[r2SCAN] NiCu6Au (space group P4/mmm, no. 123): absolute value of the nuclear quadrupole coupling constant of gold = 21.8 MHz, max. NQR freq. (Au) = 10.9 MHz
[r2SCAN] LiPdIrF6 (space group P-31c): Vzz at the Ir nucleus = -5.06 ×10²¹ V/m², Ir-site field-gradient asymmetry parameter = 0.00
[r2SCAN] La6CuAl (space group I4/mmm, no. 139): Vzz at the Cu nucleus = 0.24 ×10²¹ V/m², Cu-site field-gradient asymmetry parameter = 0.00, absolute value of the nuclear quadrupole coupling constant of copper = 1.28 MHz, max. NQR freq. (Cu) = 0.638 MHz, Vzz at the Al nucleus = -0.06 ×10²¹ V/m², Al-site field-gradient asymmetry parameter = 0.00
[r2SCAN+rVV10] BaAg2SiSe4 (space group I222, no. 23): Ag RMS displacement per axis at 0 K = 0.055 Å, Ba RMS displacement per axis at 0 K = 0.042 Å, Si RMS displacement per axis at 0 K = 0.049 Å, Se RMS displacement per axis at 0 K = 0.046 Å
[HSE06] AlN glass, Ru incorporated on the Al site (remark: this method failed its lab check in oxides; a learned potential made the glass): standard deviation over sites of the +3/+2 transition level above the valence band edge = 0.56 eV, standard deviation over sites of the +2/+1 transition level above the valence band edge = 0.23 eV, standard deviation over sites of the +1/0 transition level above the valence band edge = 0.28 eV, standard deviation over sites of the 0/-1 transition level above the valence band edge = 0.44 eV, standard deviation over sites of the +3/+1 transition level above the valence band edge = 0.25 eV
[HSE06] amorphous HfO2, Co on Hf's site, mean over sites (remark: this method failed its lab check; a learned potential made the glass): (−2/−1) thermodynamic transition level above the valence band edge = 2.05 eV, (−2/−1) thermodynamic transition level below the conduction band edge = 3.56 eV, (−3/−2) thermodynamic transition level above the valence band edge = 4.94 eV, (−3/−2) thermodynamic transition level below the conduction band edge = 0.67 eV
[r2SCAN] Ca6MgRh2 (space group Immm): V/N = 29.4 A^3/atom
[r2SCAN] Y2TaPt3Si4 (space group P-4m2): Vzz at the Ta nucleus = -2.28 ×10²¹ V/m², absolute value of the nuclear quadrupole coupling constant of tantalum = 175 MHz, max. NQR freq. (Ta) = 37.5 MHz
[r2SCAN+rVV10 with HSE06 band edges] Fm-3m Au(100) on I4mm Pb2ZrTiO6(110) [perovskite (100)] (remark: this method failed a lab check: a barrier's change between two metals on one substrate): n-type Schottky barrier height = 1.03 eV, p-type Schottky barrier height = 2.08 eV
[r2SCAN] LiSr3Be3(BO3)3F4 (space group R3m): Li RMS displacement per axis at 298 K = 0.129 Å, Sr RMS displacement per axis at 298 K = 0.092 Å, Be RMS displacement per axis at 298 K = 0.085 Å, B RMS displacement per axis at 298 K = 0.083 Å, O RMS displacement per axis at 298 K = 0.098 Å, F RMS displacement per axis at 298 K = 0.104 Å
[r2SCAN+rVV10] In2S3 (space group P61): In RMS displacement per axis at 0 K = 0.044 Å, S RMS displacement per axis at 0 K = 0.055 Å
[r2SCAN+rVV10] ThOTe(001) [P4/nmm] on a CaAgP(10-10) [P-62m] substrate: ideal work of separation = 0.76 J m-2, shortest interfacial contact distance = 2.77 Å
[r2SCAN+U+rVV10 shifted to the HSE06 gap] TiVBr6 (space group P-31m, no. 162): 589 nm refractive index = 1.53
[r2SCAN] moganite-type aluminium orthophosphate, at 300 kelvin: upper cut-off frequency enclosing 50% of the integrated spectral thermal conductivity κ(ω) for 100 nm grains = 73 cm-1, upper cut-off frequency enclosing 90% of the integrated spectral thermal conductivity κ(ω) for 100 nm grains = 312 cm-1
[r2SCAN with HSE06 band edges] cubic strontium titanium trioxide, Fe incorporated on the Sr sublattice, defect formation energy minimized over growth conditions (remark: The perfect crystal gains by a distortion that a defect or a carrier set off in another calculation, so it is probably unstable at 0 K, and these numbers are for the undistorted form): E_form (EF at midgap) = 0.73 eV
[r2SCAN] La3Ga3Ge (space group Imm2, no. 44): Vzz at the Ge nucleus = -5.93 ×10²¹ V/m², Ge-site field-gradient asymmetry parameter = 0.18, absolute value of the nuclear quadrupole coupling constant of germanium = 28.1 MHz, max. NQR freq. (Ge) = 4.67 MHz
[HSE06 with spin–orbit coupling] Ni2Sc2O7 (space group Fd-3m, no. 227): ratio of electrical conductivity to relaxation time at 900 K without doping = 6.6e-05 ×10¹⁸ per Ω m s
[HSE06] rhombohedral LaAlO3 (space group R-3c), Al vacancy (remark: shallow levels aren't counted): q_min (most negative stable charge) = -3 e
[r2SCAN with spin–orbit coupling] InS (space group P-6m2), holes: Seebeck coefficient at 300 K and a carrier concentration of 1e+21 cm⁻³ = 29 uV/K
[r2SCAN with spin–orbit coupling] NbNiB2 (space group Pnma, no. 62) (remark: The undoped crystal's own electrons and holes change the coefficient by 10 μV/K or more up to 10²¹ per cm³ at 300 K, up to 10²¹ at 600 K and up to 10²¹ at 900 K, and the second set's often at heavier doping and lower temperature too. Those values, of which some even have their sign reversed, hang on the overlap, and on giving electrons and holes the same relaxation time. r2SCAN can close a real gap): undoped a-axis Seebeck coefficient at 300 K = -2 uV/K, undoped a-axis Seebeck coefficient at 600 K = -8 uV/K, thermoelectric power of the undoped crystal parallel to the b axis at 600 K = 1 uV/K, thermoelectric power of the undoped crystal parallel to the b axis at 900 K = 2 uV/K
[r2SCAN with HSE06 band edges] aluminum orthotantalate (space group I41md, no. 109), Ta on the Al site, defect formation energy minimized over growth conditions: E_f(q = 0, EF = E_VBM) = 0.40 eV
[r2SCAN with HSE06 band edges] DyOF (space group R-3m), O on F's site, in the growth that favours it most: E_form (EF at midgap) = -0.56 eV
[r2SCAN] HfZrPt (space group Fmmm): Vzz at the Pt nucleus = 15.8 ×10²¹ V/m², Pt-site field-gradient asymmetry parameter = 0.50
[r2SCAN with spin–orbit coupling] W2Mn2Fe2GaAl (space group P-4m2, no. 115): Mn orbital moment for magnetization along the c axis = 0.050 Bohr magnetons, orbital magnetic moment of manganese with spins along the a axis = 0.022 Bohr magnetons
[r2SCAN with spin–orbit coupling] LaYCo2 (space group Amm2, no. 38): orbital moment of La with magnetisation in the [0 1 0.04] direction = -0.012 Bohr magnetons, orbital moment of Y with magnetisation in the [0 1 0.04] direction = -0.006 Bohr magnetons, orbital magnetic moment of lanthanum with spins along the a axis = -0.014 Bohr magnetons, orbital magnetic moment of yttrium with spins along the a axis = -0.005 Bohr magnetons
[r2SCAN] La2RhPt3Si4 (space group P-4m2, no. 115): shear modulus = 62.8 GPa, elastic modulus (E) = 165 GPa, lateral contraction ratio ν = 0.32, universal anisotropy index (5G_V/GR + KV/KR − 6) = 0.75
[r2SCAN with HSE06 band edges] Ba5Pt2O9 (space group P321, no. 150), O self-interstitial, defect formation energy minimized over growth conditions (remark: further charges may be stable): E_form (EF at midgap) = 0.66 eV
[r2SCAN shifted to the HSE06 gap] CdRhTeO6 (space group P-31c, no. 163): 589 nm refractive index = 1.68
[r2SCAN with spin–orbit coupling] CuAuTeSe3 (space group P21/m, no. 11), electron transport (remark: The undoped crystal's own electrons and holes change the coefficient by 10 μV/K or more up to 10¹⁹ per cm³ at 300 K, up to 10²⁰ at 600 K and up to 10²⁰ at 900 K, and the second set's often at heavier doping and lower temperature too. Those values hang on the gap, and on giving electrons and holes the same relaxation time. r2SCAN usually makes a gap too narrow. HSE06 gives these bands a gap of 0.37 eV): Seebeck coefficient at 600 K and a carrier concentration of 1e+21 cm⁻³ = -53 uV/K
[r2SCAN with HSE06 band edges] AlSnSbO6 (space group P-31c, no. 163), Nb incorporated on the Sn sublattice, defect formation energy minimized over growth conditions (remark: further charges may be stable): E_f(q = +1, EF = E_VBM) = -2.42 eV, E_f(q = 0, EF = E_VBM) = 0.76 eV
[r2SCAN+rVV10] Li2Tl2PuSe4 (space group C2/m, no. 12): average Bader charge of Li = 0.87 e, average Bader charge of Tl = 0.57 e, average Bader charge of Pu = 1.80 e, average Bader charge of Se = -1.17 e
[r2SCAN with spin–orbit coupling] WAl5 (space group P6322), holes (remark: The undoped crystal's own electrons and holes change the coefficient by 10 μV/K or more up to 10²¹ per cm³ at 300 K, up to 10²¹ at 600 K and up to 10²¹ at 900 K, and the second set's often at heavier doping and lower temperature too. Those values, of which some even have their sign reversed, hang on the overlap, and on giving electrons and holes the same relaxation time. HSE06 gives these bands no gap): Seebeck coefficient at 300 K and a carrier concentration of 1e+21 cm⁻³ = -2 uV/K